{"compound": "BaPt2Ga", "space_group": "Pmmn, no. 59", "method": "DFT (r2SCAN)", "shear modulus μ [GPa]": 23.9, "tensile modulus [GPa]": 64.1, "Poisson's ratio ν": 0.34, "density ρ [g cm⁻³]": 10.4, "K [GPa]": 67.4, "universal anisotropy index A^U": 1.2}
{"compound": "Heusler ErAu2In", "system": "197Au Mössbauer resonance", "method": "DFT (r2SCAN)", "nuclear quadrupole splitting of Au [mm/s]": 0.00}
{"compound": "Sr4Pt2Bi5", "space_group": "P2/m", "method": "r2SCAN+rVV10", "E_form [eV/atom]": -0.81}
{"compound": "SrCaCu10", "space_group": "Pmmm, no. 47", "method": "DFT (r2SCAN)", "partial DOS of Sr 4d states at EF per eV and Sr atom": 0.59, "partial DOS of Ca 3d states at EF per eV and Ca atom": 0.41, "partial DOS of Cu 3d states at EF per eV and Cu atom": 0.10}
{"compound": "Ba2LaNbO6", "space_group": "I4/m", "method": "DFT (r2SCAN)", "density ρ [g cm⁻³]": 6.19}
{"compound": "Rh5AgGa4", "space_group": "P4/mmm, no. 123", "method": "DFT (r2SCAN)", "average volume per atom [Å3/atom]": 14.0}
{"compound": "Sr2PtGa3", "space_group": "Pmm2, no. 25", "method": "DFT (r2SCAN)", "maximum ρλ over the transport axes [×10⁻¹⁶ Ω m²]": 17.4}
{"compound": "Rb3CaV2F9", "space_group": "P-3m1, no. 164", "method": "r2SCAN+U", "number of 4p electrons per rubidium atom in filled states": 6.0, "mean energy of the filled rubidium 4p states measured from the valence band edge [eV]": -11.63, "number of 3d electrons per vanadium atom in filled states": 3.4, "mean energy of the filled vanadium 3d states measured from the valence band edge [eV]": -0.77, "number of 2p electrons per fluorine atom in filled states": 5.8, "mean energy of the filled fluorine 2p states measured from the valence band edge [eV]": -5.93}
{"compound": "Mg2Rh3Sb2", "space_group": "R3m", "method": "DFT (r2SCAN)", "reflectivity for light of wavelength 450 nm [%]": 36, "reflectivity for light of wavelength 550 nm [%]": 44, "reflectivity for light of wavelength 633 nm [%]": 54, "reflectivity for light of wavelength 650 nm [%]": 57}
{"compound": "Ti3TaNb4", "space_group": "Immm, no. 71", "method": "DFT (r2SCAN)", "shear modulus μ [GPa]": 26.5, "tensile modulus [GPa]": 74.9, "Poisson's ratio ν": 0.41, "density ρ [g cm⁻³]": 8.15, "K [GPa]": 147, "universal anisotropy index A^U": 1.4}
{"compound": "NaReH2Cl8", "space_group": "P-1", "method": "r2SCAN+rVV10 shifted to the HSE06 gap", "n(589 nm) at 24° from the a axis": 1.93, "refractive index for 589 nm light polarised at an angle of 21° to the b-axis": 2.07, "RI at 589 nm (29° from the c axis)": 2.22}
{"compound": "C12H10Cl3N2Sb", "space_group": "P-1, no. 2", "method": "r2SCAN+rVV10", "energy spacing of the two uppermost valence bands [eV]": 0.18}
{"compound": "RbLuMnSe3", "space_group": "Cmcm, no. 63", "method": "r2SCAN+rVV10", "theoretical electronic band gap [eV]": 2.16}
{"compound": "Ca2CoReO6", "space_group": "P21/c", "method": "r2SCAN+U shifted to the HSE06 gap", "theoretical absorption threshold measured from the band-gap energy [eV]": 0.01, "direct absorption edge (α = 10 μm⁻¹) [eV]": 1.27, "α at 589 nm (direct transitions only) [per μm]": 0.61, "maximum theoretical PV efficiency for a 0.5-micrometer-thick absorber (direct absorption only) [%]": 25.9}
{"compound": "Cs7NaSi8", "space_group": "Pa-3, no. 205", "method": "DFT (r2SCAN)", "E_form [eV/atom]": -0.17}
{"compound": "Mg7Bi", "space_group": "Fm-3m", "method": "DFT (r2SCAN)", "principal component of the electric field gradient at the bismuth site [×10²¹ V/m²]": 0.00}
{"compound": "KNaCdO2", "space_group": "C2/c, no. 15", "method": "DFT (r2SCAN)", "dNN(Cd–O) [Å]": 2.20, "dNN(Na–O) [Å]": 2.26, "dNN(K–O) [Å]": 2.76}
{"compound": "BaPtIn", "space_group": "P213, no. 198", "method": "DFT (r2SCAN)", "density of states at the Fermi energy including spin-orbit interaction [per eV per atom]": 0.55}
{"compound": "SrLa2IrO6", "space_group": "P21/c, no. 14", "method": "DFT (r2SCAN)", "pressure derivative of the band gap [meV/GPa]": -0.7, "theoretical volume deformation potential of the band gap aV [eV]": 0.09, "theoretical volume deformation potential of the minimum direct band gap [eV]": -0.24, "logarithmic derivative of the magnetic moment with respect to volume": 0.23, "K [GPa]": 135}
{"compound": "Pt5Cu2", "space_group": "C2/c, no. 15", "method": "DFT (r2SCAN)", "absorption cross section per unit volume of a small sphere in water from 400 to 700 nm [μm²/μm³]": 13, "absorption cross section per unit volume of a small sphere in water from 700 to 1350 nm [μm²/μm³]": 2.7}
{"compound": "Mg2Pd9Sn", "space_group": "I4mm, no. 107", "method": "DFT (r2SCAN)", "Re(ε) at 633 nm": -10, "optical dielectric constant (imaginary part, 633 nm)": 19}
{"compound": "CuIn2PuO8", "space_group": "P-1, no. 2", "method": "r2SCAN+U", "number of 3d electrons per copper atom in filled states": 9.0, "mean energy of the filled copper 3d states measured from the valence band edge [eV]": -4.00, "number of 5s electrons per indium atom in filled states": 0.5, "mean energy of the filled indium 5s states measured from the valence band edge [eV]": -5.16, "number of 5p electrons per indium atom in filled states": 0.6, "mean energy of the filled indium 5p states measured from the valence band edge [eV]": -3.43}
{"compound": "SmCu4Ag", "space_group": "F-43m", "method": "DFT (r2SCAN)", "unscreened Drude plasma energy [eV]": 3.28, "lowest plasmon excitation energy [eV]": 10.19, "plasmonic quality factor −ε1/ε2 at 633 nm": 0.20, "solar absorptance of an opaque sample [%]": 38, "T_vis of a 10 nm film [%]": 24, "⟨ε2^inter⟩ (800–2500 nm)": 40}
{"compound": "RbZnScCl6", "space_group": "P-31c, no. 163", "method": "r2SCAN+rVV10", "n-type DOS effective mass [m_0]": 4.6, "conduction band effective density of states Nc at 300 K [cm⁻³]": 2.5e+20, "energy separation to the next conduction band [eV]": 0.00, "effective mass (holes) [m_0]": 6.7, "hole DOS mass mdh [m_0]": 12, "valence band effective density of states Nv at 300 K [cm⁻³]": 1e+21}
{"compound": "BaRh2Ga5", "space_group": "Immm, no. 71", "method": "DFT (r2SCAN)", "number of 4p electrons per gallium atom in filled states": 2.1, "DOS-weighted average of E − EF over occupied Ga 4p states [eV]": -3.17}
{"compound": "MnRuP", "space_group": "Pnma, no. 62", "system": "99Ru Mössbauer resonance", "method": "DFT (r2SCAN)", "Ru IS vs. Ru metal [mm/s]": -0.34}
{"compound": "BaSr2Np3N8", "space_group": "R3m, no. 160", "method": "DFT (r2SCAN)", "dNN(Np–N) [Å]": 2.13, "dNN(Sr–N) [Å]": 2.51, "dNN(Ba–N) [Å]": 2.59}
{"compound": "Ag5SbO4", "space_group": "C2/m", "method": "DFT (r2SCAN)", "E_form [eV/atom]": -0.55}
{"compound": "Hf4Mn2In5", "space_group": "P2/m", "method": "DFT (r2SCAN)", "logarithmic derivative of the magnetic moment with respect to volume": 1.32, "K [GPa]": 90.8}
{"compound": "SrBi2HfO6", "space_group": "R3", "method": "DFT (r2SCAN)", "principal component of the electric field gradient at the strontium site [×10²¹ V/m²]": 7.36, "EFG asymmetry (Sr)": 0.00, "Sr quadrupolar coupling magnitude [MHz]": 54.3, "max. NQR freq. (Sr) [MHz]": 9.04, "principal component of the electric field gradient at the hafnium site [×10²¹ V/m²]": 12.0, "EFG asymmetry (Hf)": 0.00}
{"compound": "Sc8PtZn2", "space_group": "C2/m, no. 12", "method": "DFT (r2SCAN)", "maximum ρλ over the transport axes [×10⁻¹⁶ Ω m²]": 32.3, "current spin polarisation P [%]": -4}
{"compound": "Cu3MgMn4O12", "space_group": "Im-3", "method": "r2SCAN+U", "valence band effective density of states Nv at 300 K [cm⁻³]": 4.3e+19, "spacing between the uppermost valence band and the next one of like spin [eV]": 0.00, "depth of the opposite-spin valence-band top below the VBM [eV]": 0.64}